Calculated properties

GGA-PBEsol gives LaScAs (P4/nmm) a formation energy of -1.04 eV/atom.
rVV10 predicts that Li₂TeSeO₆F₂ (Cm) has a formation energy of -1.36 eV/atom.
HSE gives Zr4N3 (Cmmm) a formation energy of -1.64 eV/atom.
GGA-PBEsol gives HgPb₃S₂Se₂ (Pmm2) a formation energy of -0.38 eV/atom.
HSE predicts that BaSrMnTeO6 (F-43m) (remark: not the ground state) has a formation energy of -2.15 eV/atom.
MACE-MPA-0 (machine-learned potential) gives Ca₃Al₄Zn₂ (P-62m) a formation energy of -0.27 eV/atom.
OFR2 gives PdCuAsSe (P4/nmm) a formation energy of -0.07 eV/atom.
r²SCAN gives SnGe₄Si₇ (P3m1) a formation energy of 0.06 eV/atom.